NiLi [Pm-3m]
functional: SevenNet-0 (machine-learned potential)
volume: 10.7 Å³/atom

Bi3SbSe2Te4 [R3m], +1.5% uniaxial strain along [1-100]
functional: rVV10
volume: 33.6 Å³/atom

Al3BaMg [I-4m2], -1% uniaxial strain along [100]
functional: DFT-r2SCAN
lattice constant c: 11.82 Å
density: 3.212 g/cm³
mean distance to the nearest neighbour: 2.903 Å
shortest distance from Ba to its first shell of neighbours: 3.522 Å
longest distance from Ba to its first shell of neighbours: 3.760 Å
mean transverse strain: 0.237 %

AlGaNP [Pmc2_1], at 6 GPa
functional: PBEsol on HSE06 bands + SOC
electron mobility at 300 K (mean over directions): 731.2 cm²/(V s)
hole mobility at 300 K (mean over directions): 105.7 cm²/(V s)

AlB2N3 [I-4m2], -0.5% biaxial strain in the (001) plane
functional: DFT-r2SCAN
volume: 7.2 Å³/atom

ordered CaSi0.5Ge0.5O3 [Pmc2_1]
functional: DFT-r2SCAN
static dielectric constant: 33.2

GaNaSTe [Cc]
functional: DFT-r2SCAN
computed band gap: 2.56 eV

ordered In0.5Al0.5Sb [P-4m2]
functional: PET-MAD-S 1.6+D3(BJ) (machine-learned potential)
remark: without LO-TO splitting
highest zone-center phonon frequency: 323 cm-1

YAg4Al [F-43m], on the lattice of YAg4In
functional: DFT-r2SCAN
remark: doubtful: the average over energy may be far from the value at the Fermi level itself, and can even change the other way
density of states within about 0.2 eV of the Fermi level: 0.193 states/eV per atom

Al2BaSe6Si [P1]
functional: r2SCANh
computed smallest direct gap: 3.567 eV

Cl2CuK [R-3m]
functional: rSCAN
computed band gap: 3.42 eV

CdPb4STe4 [R-3m], at 2 GPa
functional: SG4
computed smallest direct gap: 0.465 eV